{"formula": "rutile TiO2 with 1 Y for Ti and 1 interstitial H in 16 formula units", "case": "lowest arrangement found, stress-free, space group P1, the ideal rutile cell's axes a ≤ b", "xc": "PBEsol on r2SCAN+rVV10 geometries", "remark": "not checked against measurements; the rutile cell can't hold a distortion that may lower it", "mean O Born charge Z* parallel to a [e]": -2.96, "bb component of the Born effective charge tensor averaged over O sites [e]": -2.99, "average dynamical effective charge of oxygen in the c direction [e]": -3.58, "mean H Born charge Z* parallel to a [e]": 0.78, "bb component of the Born effective charge tensor averaged over H sites [e]": 0.54, "average dynamical effective charge of hydrogen in the c direction [e]": 0.44}
{"formula": "RP-phase Sr2HfO4", "case": "(001) film at 0% biaxial strain, space group P42/ncm, the ideal Ruddlesden-Popper cell's axes a ≤ b", "xc": "PBEsol on r2SCAN+rVV10 geometries", "remark": "not checked against measurements", "mean O Born charge Z* parallel to a [e]": -2.60, "bb component of the Born effective charge tensor averaged over O sites [e]": -2.60, "average dynamical effective charge of oxygen in the c direction [e]": -2.55}
{"formula": "rutile TiO2 with 1 Ti replaced by Hf in a supercell of 8 formula units", "case": "(001) film at 0% biaxial strain, space group C2/m, the ideal rutile cell's axes a ≤ b", "xc": "PBEsol on r2SCAN+rVV10 geometries", "remark": "not checked against measurements", "mean O Born charge Z* parallel to a [e]": -3.00, "bb component of the Born effective charge tensor averaged over O sites [e]": -3.00, "average dynamical effective charge of oxygen in the c direction [e]": -3.67}
{"formula": "aluminum-doped TiO2 anatase with interstitial hydrogen (1 Al in place of Ti and 1 H_int in 8 formula units)", "case": "lowest arrangement found, stress-free, space group P1, the ideal anatase cell's axes a ≤ b", "xc": "PBEsol on r2SCAN+rVV10 geometries", "remark": "not checked against measurements", "mean O Born charge Z* parallel to a [e]": -3.07, "bb component of the Born effective charge tensor averaged over O sites [e]": -2.94, "average dynamical effective charge of oxygen in the c direction [e]": -2.60, "mean H Born charge Z* parallel to a [e]": 0.63, "bb component of the Born effective charge tensor averaged over H sites [e]": 0.54, "average dynamical effective charge of hydrogen in the c direction [e]": 0.47}
{"formula": "perovskite SrTiO3 with 1 Sr replaced by La and 1 Ti by Al in a supercell of 4 formula units", "case": "lowest arrangement found, (001) film at +1% biaxial strain, space group P1, pseudocubic axes a ≤ b", "xc": "PBEsol on r2SCAN+rVV10 geometries", "remark": "not checked against measurements; for one orientation of the dopants", "mean O Born charge Z* parallel to a [e]": -2.96, "bb component of the Born effective charge tensor averaged over O sites [e]": -2.90, "average dynamical effective charge of oxygen in the c direction [e]": -2.98}
{"formula": "rutile TiO2 supercell (8 formula units) containing 2 oxygen vacancies and 4 Sc substituting for Ti", "case": "lowest arrangement found, stress-free, space group P1, the ideal rutile cell's axes a ≤ b", "xc": "DFT (PBEsol)", "remark": "not checked against measurements; the rutile cell is probably only metastable", "mean O Born charge Z* parallel to a [e]": -2.39, "bb component of the Born effective charge tensor averaged over O sites [e]": -2.67, "average dynamical effective charge of oxygen in the c direction [e]": -2.71}
{"formula": "TiO2 in the rutile structure with La on 2 of the Ti sites and 1 O site left vacant in 8 formula units", "case": "lowest arrangement found, (001) film at -2% biaxial strain, space group P1, the ideal rutile cell's axes a ≤ b", "xc": "PBEsol on r2SCAN+rVV10 geometries", "remark": "not checked against measurements; the rutile cell is partly reconstructed", "mean O Born charge Z* parallel to a [e]": -2.44, "bb component of the Born effective charge tensor averaged over O sites [e]": -2.51, "average dynamical effective charge of oxygen in the c direction [e]": -2.80}
{"formula": "periodic (101) heterostructure of rutile-structured TiO2 and ZrO2", "case": "1 and 1 cation planes in turn, stress-free, space group Pc, the ideal rutile cell's axes", "xc": "PBEsol on r2SCAN+rVV10 geometries", "remark": "not checked against measurements", "mean O Born charge Z* parallel to a [e]": -2.78, "bb component of the Born effective charge tensor averaged over O sites [e]": -2.90, "average dynamical effective charge of oxygen in the c direction [e]": -3.38}
{"formula": "rutile-phase TiO2 containing 1 Ca in place of Ti and 2 F in place of O per 16 formula units", "case": "lowest arrangement found, stress-free, space group P1, the ideal rutile cell's axes a ≤ b", "xc": "PBEsol on r2SCAN+rVV10 geometries", "remark": "not checked against measurements; the rutile cell can't hold a distortion that may lower it", "mean O Born charge Z* parallel to a [e]": -2.93, "bb component of the Born effective charge tensor averaged over O sites [e]": -2.90, "average dynamical effective charge of oxygen in the c direction [e]": -3.50, "mean F Born charge Z* parallel to a [e]": -1.63, "bb component of the Born effective charge tensor averaged over F sites [e]": -1.59, "average dynamical effective charge of fluorine in the c direction [e]": -1.93}
{"formula": "periodic (110) heterostructure of rutile-structured TiO2 and SnO2", "case": "3 and 1 cation planes in turn, stress-free, space group P1, the ideal rutile cell's axes a ≤ b", "xc": "PBEsol on r2SCAN+rVV10 geometries", "remark": "not checked against measurements; the rutile cell can't hold a distortion that may lower it", "mean O Born charge Z* parallel to a [e]": -2.68, "bb component of the Born effective charge tensor averaged over O sites [e]": -2.65, "average dynamical effective charge of oxygen in the c direction [e]": -3.32}
{"formula": "TiO2 in the anatase structure with Ti-site substitution of 5 Sn per 8 f.u.", "case": "one quasi-random cell, stress-free, space group P2, the ideal anatase cell's axes a ≤ b", "xc": "PBEsol on r2SCAN+rVV10 geometries", "remark": "not checked against measurements", "mean O Born charge Z* parallel to a [e]": -2.41, "bb component of the Born effective charge tensor averaged over O sites [e]": -2.41, "average dynamical effective charge of oxygen in the c direction [e]": -2.28}
{"formula": "RP-phase Ba2HfO4", "case": "(001) film at +2% biaxial strain, space group I4/mmm, the ideal Ruddlesden-Popper cell's axes a ≤ b", "xc": "PBEsol on r2SCAN+rVV10 geometries", "remark": "not checked against measurements; functionals give different space groups", "mean O Born charge Z* parallel to a [e]": -2.66, "bb component of the Born effective charge tensor averaged over O sites [e]": -2.66, "average dynamical effective charge of oxygen in the c direction [e]": -2.81}